Simulation summary

| Compound | Space group | System | Theory | Remark | Result |
|---|---|---|---|---|---|
| t-zirconium(IV) oxide | - | zinc on the zirconium site | DD-RSH-CAM | - | spectral width of the emission at T = 300 K (e⁻ capture, initial q = +1) 0.82 eV |
| Si2ON2 (disilicon dinitride oxide) | Cmc21 | lithium on the silicon site | DFT-HSE06 | - | spectral width of the emission at T = 300 K (e⁻ capture, initial q = -2) 0.81 eV |
| InAl7N8 (indium aluminum nitride) | Cm | antimony on the aluminum site, ordered alloy, Wyckoff position 2a, coordinated by 4 N at an average distance of 1.91 Å | DD-RSH-CAM | a charge may not be stable | spectral width of the emission at T = 300 K (h⁺ capture, initial q = +1) 0.71 eV |
| alpha-quartz germanium(IV) oxide | - | arsenic on the oxygen site | DD-RSH-CAM | this method missed its lab check on levels | spectral width of the emission at T = 300 K (h⁺ capture, initial q = -1) 0.64 eV |
| c-boron nitride | - | zirconium on the boron site | DD-RSH-CAM | not converged with the cell's size; this method missed its lab check on levels | spectral width of the emission at T = 300 K (h⁺ capture, initial q = 0) 0.60 eV |
| HfZrO4 (hafnium zirconate) | P-1 | gold on the hafnium site, chemically ordered alloy | DFT-HSE06 | a charge may not be stable | spectral width of the emission at T = 300 K (h⁺ capture, initial q = -2) 0.73 eV |
| zinc blende aluminium arsenide | F-43m | ruthenium in an interstitial position | DFT-HSE06 | a lower state may be missing; this method missed its lab check on levels | spectral width of the emission at T = 300 K (e⁻ capture, initial q = +1) 0.28 eV |
| 2H-moly disulfide | P63/mmc | nickel in an interstitial position | DFT-HSE06 | a lower state may be missing; this method missed its lab check on levels | spectral width of the emission at T = 300 K (e⁻ capture, initial q = +1) 0.23 eV |
| GaAl7N8 (gallium aluminum nitride) | Cm | zinc on the gallium site, chemically ordered alloy | DD-RSH-CAM | a lower state may be missing; this method missed its lab check on levels | spectral width of the emission at T = 300 K (e⁻ capture, initial q = 0) 0.61 eV |
| ScAl7N8 (scandium aluminum nitride) | Cm | tantalum in an interstitial position, chemically ordered alloy | DD-RSH-CAM | a lower state may be missing; this method missed its lab check on levels | spectral width of the emission at T = 300 K (h⁺ capture, initial q = +2) 0.60 eV |
| ZnInGaO4 | R3m | Mg on Ga's site | DD-RSH-CAM | a lower state may be missing; this method missed its lab check on levels | spectral width of the emission at T = 300 K (e⁻ capture, initial q = 0) 0.73 eV |
| 3C-carborundum | - | molybdenum on the silicon site | DD-RSH-CAM | - | spectral width of the emission at T = 300 K (h⁺ capture, initial q = 0) 0.41 eV |
| cubic diamond (carbon) | - | magnesium in an interstitial position | DFT-HSE06 | the carriers may be the host's own; a lower state may be missing; this method missed its lab check on levels | spectral width of the emission at T = 300 K (h⁺ capture, initial q = 0) 0.45 eV |
| 2H-WSe2 | P63/mmc | Bi on Se's site | DFT-HSE06 | not checked against measurements | spectral width of the emission at T = 300 K (e⁻ capture, initial q = 0) 0.17 eV |
| ferroelectric lithium metaniobate | - | hydrogen on the oxygen site | DD-RSH-CAM | this method missed its lab check on levels | spectral width of the emission at T = 300 K (h⁺ capture, initial q = 0) 0.79 eV |
| alpha-trisilicon tetranitride | - | rhodium on the silicon site, substitutional on Wyckoff letter c (multiplicity 6), nitrogen coordination number 4, mean neighbour distance 1.74 Å | DFT-HSE06 | - | spectral width of the emission at T = 300 K (e⁻ capture, initial q = 0) 0.69 eV |
| Dy2O3 | Ia-3 | Ti on Dy's site, on the 8a site with 6 O neighbours at a mean 2.28 Å | DFT-HSE06 | this method missed its lab check on levels | spectral width of the emission at T = 300 K (h⁺ capture, initial q = 0) 0.71 eV |
| rutile (titanium(IV) oxide) | - | copper in an interstitial position | DFT-HSE06 | a lower state may be missing; this method missed its lab check on levels | spectral width of the emission at T = 300 K (e⁻ capture, initial q = +3) 0.66 eV |
| CaF2 | Fm-3m | Si on F's site | DFT-HSE06 | - | spectral width of the emission at T = 300 K (h⁺ capture, initial q = +2) 0.97 eV |
| CuAu-ordered GaAlAs2 | - | titanium in an interstitial position, chemically ordered alloy | DD-RSH-CAM | a lower state may be missing; a less sure level; this method missed its lab check on levels | spectral width of the emission at T = 300 K (e⁻ capture, initial q = +2) 0.22 eV |
| HfSiO4 | I41/amd | Sb on Si's site | DFT-HSE06 | a charge may not be stable; this method missed its lab check on levels | spectral width of the emission at T = 300 K (h⁺ capture, initial q = 0) 0.83 eV |
| zinc blende gallium monophosphide | - | hafnium on the gallium site | DFT-HSE06 | this method missed its lab check on levels | spectral width of the emission at T = 300 K (h⁺ capture, initial q = 0) 0.20 eV |
| cubic aluminium antimonide | - | ruthenium on the aluminum site | DD-RSH-CAM | a charge may not be stable | spectral width of the emission at T = 300 K (h⁺ capture, initial q = -1) 0.24 eV |
| wurtzite AlN | P63mc | B on N's site | DD-RSH-CAM | - | spectral width of the emission at T = 300 K (h⁺ capture, initial q = -1) 0.57 eV |
| hexagonal gallium mononitride | - | zinc on the gallium site | DFT-HSE06 | not checked against measurements | spectral width of the emission at T = 300 K (e⁻ capture, initial q = 0) 0.38 eV |
| α-aluminium trifluoride | - | tungsten on the aluminum site | DD-RSH-CAM | - | spectral width of the emission at T = 300 K (h⁺ capture, initial q = 0) 0.90 eV |
| rutile magnesium difluoride | - | zirconium on the magnesium site | DD-RSH-CAM | - | spectral width of the emission at T = 300 K (h⁺ capture, initial q = +1) 0.89 eV |
| cubic Y2O3 | Ia-3 | Sr on Y's site, on the 8a site with 6 O neighbours at a mean 2.28 Å | DD-RSH-CAM | a lower state may be missing; this method missed its lab check on levels | spectral width of the emission at T = 300 K (e⁻ capture, initial q = 0) 0.71 eV |
| ZB gallium monoarsenide | - | hafnium on the gallium site | DD-RSH-CAM | this method missed its lab check on levels | spectral width of the emission at T = 300 K (h⁺ capture, initial q = 0) 0.19 eV |
| ZnTe (zinc telluride) | F-43m | phosphorus on the zinc site | DD-RSH-CAM | - | spectral width of the emission at T = 300 K (e⁻ capture, initial q = +1) 0.51 eV |
| tetragonal rutile tin(IV) oxide | - | indium on the tin site | DD-RSH-CAM | a lower state may be missing; this method missed its lab check on levels | spectral width of the emission at T = 300 K (e⁻ capture, initial q = 0) 0.70 eV |
| ζ-diniobium pentoxide | - | ruthenium in an interstitial position | DD-RSH-CAM | a lower state may be missing; this method missed its lab check on levels | spectral width of the emission at T = 300 K (h⁺ capture, initial q = +3) 0.70 eV |